Calculations on CaY2Te3 [P-3m1] with hybrid DFT (HSE06) yield a lowest zone-centre optic mode frequency (negative when imaginary) of 78.71 1/cm.
With DFT-PBEsol, we obtain for PtCu2 [Fm-3m] a lowest zone-centre optic mode frequency (negative when imaginary) of 175.7 1/cm.
With DFT-PBEsol, we obtain for HfRhCo4 [F-43m] a lowest zone-centre optic mode frequency (negative when imaginary) of 140.2 1/cm.
Calculations on AgSbF6 [R-3] with SevenNet-l3i5 (machine-learned potential) yield a lowest zone-centre optic mode frequency (negative when imaginary) of 49.53 1/cm.
With MACE-MPA-0+D3(BJ) (machine-learned potential), we obtain for InAsS3 [Cmc2_1] a lowest zone-centre optic mode frequency (negative when imaginary) of 39.32 1/cm.
Calculations on Cs4ZnP2 [R-3m] with DFT-PBEsol yield a lowest zone-centre optic mode frequency (negative when imaginary) of 32.74 1/cm.
Calculations on LaSbO4 [C2/c] with DFT (r2SCAN) yield a lowest zone-centre optic mode frequency (negative when imaginary) of 96.60 1/cm, an average high-frequency dielectric constant of 4.063 and a static refractive index n(0) averaged over directions of 2.016.
Calculations on InAl3P3As [P3m1] with HISS yield a lowest zone-centre optic mode frequency (negative when imaginary) of 62.14 1/cm.
Calculations on MgZn2SSe2 [P3m1] (keeping the MgCd2SSe2 lattice) with DFT (r2SCAN) yield a lowest zone-centre optic mode frequency (negative when imaginary) of -58.51 1/cm.
Calculations on ε-TiO with GFN1-xTB (tight binding) yield a lowest zone-centre optic mode frequency (negative when imaginary) of 173.8 1/cm.
With MACE-MPA-0 (machine-learned potential), we obtain for NaBiZr2O6 [Imm2] a lowest zone-centre optic mode frequency (negative when imaginary) of -46.77 1/cm.
With rVV10, we obtain for β-AuSe (+1.5% uniaxial deformation along [001]) a lowest zone-centre optic mode frequency (negative when imaginary) of 53.08 1/cm.
Calculations on GaAlB2N4 [R3m] (-1% biaxial strain in the (0001) plane) with DFT-PBEsol yield a lowest zone-centre optic mode frequency (negative when imaginary) of 118.0 1/cm, an average κL at 300 K of 43.26 W/m·K, a κL (⊥ c, 300 K) of 53.31 W/m·K and a Tr(κL)/3 at 300 K with zero isotopic mass variance of 45.35 W/m·K.
With PET-OMat-S+D3(BJ) (machine-learned potential), we obtain for LiZnN [F-43m] (+1% uniaxial deformation along [111]) a lowest zone-centre optic mode frequency (negative when imaginary) of 339.4 1/cm, an average κL at 300 K of 16.65 W/m·K, a κL (⊥ c, 300 K) of 16.84 W/m·K, a c-axis component of the lattice thermal conductivity tensor at 300 K of 16.28 W/m·K and a Tr(κL)/3 at 300 K with zero isotopic mass variance of 19.90 W/m·K.
Calculations on Cd3Mg2SeTe4 [R3m] with PET-OMat-S (machine-learned potential) yield a lowest zone-centre optic mode frequency (negative when imaginary) of 19.08 1/cm, an average κL at 300 K of 4.143 W/m·K, a κL (⊥ c, 300 K) of 4.400 W/m·K and a Tr(κL)/3 at 300 K with zero isotopic mass variance of 4.229 W/m·K.
With DFT-PBEsol, we obtain for CaCuPtSi2 [I-4m2] a lowest zone-centre optic mode frequency (negative when imaginary) of 95.52 1/cm.